Computed values

C3H11MnNO8P2 (P-1) by r2SCAN+U+rVV10 => conduction-band effective mass at 25° from [1−10] 0.75 m₀, effective electron mass at 4° to the ab-plane normal 0.92 m₀, conduction-band effective mass at 2° from [110] 1.7 m₀
Zn4BeS5 (I-4m2) by r2SCAN => ab-plane hole mass 0.66 m₀, effective mass of holes in the c direction 0.89 m₀
I6RbSbSn (P312, no. 149) by r2SCAN+rVV10 => calculated energy band gap 2.22 eV
Cs3GeSe3 (C2/m, no. 12) by r2SCAN+rVV10 => germanium electric field gradient (Vzz) -2.97 ×10²¹ V/m², asymmetry parameter η of the Ge EFG tensor 0.01, magnitude of CQ(Ge) 14.1 MHz, highest ν_NQR(Ge) 2.35 MHz
Al2As3Na3 (Cmcm, no. 63) by r2SCAN => valence-band separation Ev1 − Ev2 0.23 eV
Mg5MnO6 (C2/m, no. 12) by r2SCAN+U => highest spin moment in any atom-centred sphere 4.22 μB
Ir2Si2Zr (P4/nmm, no. 129) by r2SCAN => reflectance at 450 nm 49 %, reflectance at 550 nm 50 %, reflectance at 633 nm 43 %, reflectance at 650 nm 42 %
CrO7P2 (P21, no. 4) by r2SCAN+U => energy above the hull (EAH) 24 meV/atom, theoretical density 3.04 g/cm^3